- HfCl4 (space group P2/c, #13), under uniaxial strain of -0.5% in the [001] direction: DFT (LDA) (remark: doubtful: the differences between the cells may be largely numerical noise or rounding) effective mass of electrons 2.47 m_e
- ordered Sc0.5In0.5N (space group P4/mmm, #123), under uniaxial strain of +1.5% in the [001] direction: WC effective mass of electrons 0.11 m_e
- BaSrZr2O6 (space group Amm2): SevenNet-l3i5 (machine-learned potential) lowest q = 0 optical phonon frequency ν_opt (minus sign if imaginary) -35.79 cm-1
- PbGeSi14 (space group P-42m, #111), under uniaxial strain of +1.6% in the [001] direction: DFT-HSE06 computed minimum direct energy gap 0.548 eV
- SnZnSSe (space group R3m, #160): DFT (LDA) heat of formation -0.46 eV per atom
- CdMnGeO4 (space group Imma), +2.4% biaxial strain in the (001) plane: DFT-PBEsol cell parameter a 6.164 Å, b 6.299 Å, c 8.782 Å, density 5.921 g/cm³, mean nearest-neighbor separation 1.986 Å, shortest center-to-vertex distance in the O coordination polyhedron 1.861 Å
- SnSiO4 (space group F-43m): DFT-PBE static εr 4.5
- Ag2CuSn (space group P2_1/m, #11): DFT-PBE shortest center-to-vertex distance in the Sn coordination polyhedron 2.746 Å, maximum first-shell bond length around tin 3.291 Å
- Mg2CdZnSe4 (space group R-3m, #166): DFT-PBEsol V/N 20.4 A^3/atom
- Pb3C2Ge (space group P3m1, #156): DFT-PBE density 8.409 g/cm³, mean nearest-neighbor separation 2.400 Å, cell parameter a 3.986 Å, c 10.31 Å, average distance from the Pb site to its first coordination shell 2.385 Å
- In6GaPAs6 (space group Imm2, #44): DFT (LDA) V/N 26.4 A^3/atom
- GeSi5 (space group P3m1, #156), under uniaxial strain of -2% in the [0001] direction: GFN1-xTB (tight binding) harmonic mean of the directional hole effective masses 0.301 m_e, strain energy Es 3.898 meV per atom, uniaxial stress σ (positive in tension) -2.785 GPa
- Ni2NCl (space group P-4m2, #115): DFT-PBEsol density 5.574 g/cm³, mean nearest-neighbor separation 1.959 Å, cell parameter a 2.924 Å, c 5.813 Å, average Ni-site bond length (2 nearest neighbors) 1.844 Å
- S (space group P3121): DFT (LDA) (remark: doubtful: it relaxed to a cell whose proportions differ from the given one's by over 8%) compression modulus 26 GPa; vs experimental value: S (orthorhombic, Fddd): bulk modulus 7.7 GPa
- GaAlO3 (space group Pm-3m, #221): MACE-MPA-0 (machine-learned potential) V/N 10.2 A^3/atom
- ordered NiGe0.5Si0.5 (space group P2_1/m, #11), biaxially strained by +1.2% in the (001) plane: DFT-PBEsol density of states within about 0.2 eV of the Fermi energy 0.262 states/eV per atom, strain energy Es 3.050 meV per atom, average in-plane stress (tensile positive) 3.237 GPa